DFT results

Task: estimate the HSE06 result for the P_Si–H complex near the Si(001)/Si3N4 interface (depth in Si = 1.2 Å, relative to interface 1) (remark: one site in one model; a metastable level; this method missed its lab check).
Answer: trap energy ET − EV for the +2/+1 transition, referenced to the Si valence band 0.52 eV